Computed values

RuFe2Ni3 in P4/mmm, (110) surface, 7.1 Å film
functional: PBE
magnetic moment per atom: 1.30 μB/atom

ReMoS4 in C2/m, ultrathin sheet, 2-layer-thick film
functional: r2SCAN+rVV10
WF: 4.56 eV

InBP2 in R3m, (11-20) surface, 3.6 Å thick layer
functional: r²SCAN
electron affinity: 4.11 eV

ordered Sn0.75Si0.25 in Cm
functional: r²SCAN
DOS near EF (about ±0.4 eV): 0.076 states/eV per atom

NiFe2Si in F-43m, (110) surface, 3.9 Å thick layer
functional: PBEsol
surface energy per unit area: 2.21 J m-2

TaHf2C3 in P-3m1
functional: SevenNet-l3i5 (machine-learned potential)
softest optical mode frequency at q = 0 (negative if unstable): 84.79 1/cm

Al3AsP2O12 in C2
functional: revPBE+D3(BJ)
remark: doubtful: it includes the strain energy of another functional's geometry
ΔE_mix vs. P3121 AlAsO4 and P3121 AlPO4: 0.898 meV atom⁻¹

ordered SnS1.5Te0.5 in P3m1, neutral S vacancy (V_S) (site 3 of 3), 24-atom supercell, elemental reference states
functional: r²SCAN
remark: doubtful: it includes the strain energy of another functional's geometry
E_form: 1.08 eV

Lu2TaNbO8 in P2, neutral Lu vacancy (site 2 of 2), 24-atom cell
functional: PBE
cell spin magnetic moment: 2.999 Bohr magnetons
maximum spin magnetic moment on a single atom: 0.561 Bohr magnetons

diplatinum silicide in Fmmm, Ni incorporated on the Pt sublattice (Ni_Pt), biaxial ε∥ = +1.2% on (110), doping level 1/16
functional: PBEsol
DOS near EF (about ±0.4 eV): 0.287 states/eV per atom

ordered In0.5Ga0.5Te in R-3m, (11-20) surface, 6.3 Å thick layer
functional: LDA
theoretical E_gap: 0.00 eV

ordered Ge1.5Si1.5N4 in Pm, Sb incorporated on the Si sublattice (Sb_Si) (site 2 of 3), sublattice concentration 1/6
functional: PBE
a-axis length: 7.915 Å
b lattice parameter: 3.091 Å
lattice parameter c: 8.074 Å
mean dopant-site bond length (CN = 4): 2.038 Å
volume change per atom: 4.118 %

ordered InP0.75Sb0.25 in I-42m
functional: HSE06@PBE
theoretical maximum bandgap in the neighbourhood of the Fermi energy: 0.870 eV
theoretical E_gap (HOMO-LUMO): 0.870 eV

Bi2P2Te2S in P2/m
functional: AM05
remark: doubtful: the cell and its end members may not have kept one structure
ΔE_mix vs. R-3m Bi2P2Te3 and R-3m Bi2P2S3: 12.44 meV atom⁻¹

WSiC2 in P63mc, neutral C vacancy (V_C) (next to 3 Si and 1 W), 32-atom supercell, elemental reference states
functional: AM05
remark: doubtful: it includes the strain energy of another functional's geometry
E_form: 1.43 eV

In2AlN3 in Cm
functional: PBE
formation enthalpy: -0.33 eV/atom

alpha-PbO2-type GeO2 in Pbcn, (100) surface, 6.6 Å film
functional: PBE
nearest-neighbor distance averaged over all atoms: 1.842 Å
extent of the slab's atomic coordinates along the surface normal: 6.378 Å
shortest interatomic distance: 1.783 Å

In2CO in R3m
functional: PBE
a-axis length: 3.677 Å
lattice parameter c: 17.55 Å
calculated density: 6.245 g/cm^3
nearest-neighbor distance averaged over all atoms: 2.205 Å
shortest interatomic distance: 2.178 Å

Zn5MgS3Te3 in P31m
functional: PET-OMAD-S (machine-learned potential)
polycrystalline shear wave velocity: 2.154 km/s
Debye temperature derived from elastic moduli: 248.6 K

Pt3SSe5, N incorporated on the S sublattice (N_S) in a sheet, sublattice concentration 1/4
functional: LDA
remark: doubtful
ionization potential (IP): 5.82 eV

beta-RuP4 in P-1, (001) surface, 18.6 Å film
functional: r²SCAN
theoretical E_gap: 0.61 eV
experiment: bulk RuP4 (h, triclinic, P-1): band gap 0.64 eV (powder, 400 to 550 K, thermal gap, twice the resistivity activation energy, resistivity vs temperature)

In4As2PSb in I-4
functional: PBEsol
B0: 54 GPa

ordered GaSe0.5S0.5 in P-6m2, Sb incorporated on the Se sublattice (Sb_Se), sublattice concentration 1/8
functional: optB88-vdW
remark: doubtful
cell spin magnetic moment: 0.333 Bohr magnetons
maximum spin magnetic moment on a single atom: 0.142 Bohr magnetons

indium monoselenide, ultrathin sheet
functional: PBE
electron affinity: 4.24 eV

InYN2 in I41/amd, (001) surface, 11.6 Å thick layer
functional: PBEsol
surface energy per unit area: 1.12 J m-2

barium chloride, film, in (10-10) orientation,, approximately 14 Å thick, with Br on the outermost Cl sites
functional: PBE+D3(BJ)
theoretical E_gap: 4.46 eV

GST124 in R-3m
functional: r²SCAN
a-axis length: 4.295 Å
lattice parameter c: 39.22 Å
experiment: a = 4.24, c = 41.125 Å (stable, layered)

monoclinic gallium(III) oxide, (100) surface, 6.0 Å thick layer
functional: PBE
ionization potential (IP): 7.18 eV

zinc-blende ZnTe
functional: LDA
theoretical lowest direct band-gap energy E_dir: 0.855 eV
experiment: band gap 2.25 eV (cubic, 300 K)

BiAgKCsI6 in F-43m
functional: PET-OMAD-S (machine-learned potential)
highest zone-center phonon frequency of the computed cell: 129.8 1/cm

IrWO5 in Amm2
functional: revPBE
DOS near EF (about ±0.4 eV): 0.293 states/eV per atom

ordered NiGe0.5Si0.5 in Pmc21, (010) surface, 16.9 Å thick layer
functional: optB86b-vdW
WF: 4.54 eV